CH<sub>3</sub> adsorbed on (111)-oriented, Al/Sc-terminated Al<sub>3</sub>Sc after prior adsorption of 4.3 N(CH<sub>3</sub>)<sub>2</sub> per nm², 1.16 nm² surface supercell by rev-vdW-DF2 → closest C(ads)–Al(surf) contact 2.08 Å, closest C(ads)–Sc(surf) contact 2.69 Å, closest H(ads)–Sc(surf) contact 2.25 Å, length of the longest C-H bond within the adsorbed species 1.11 Å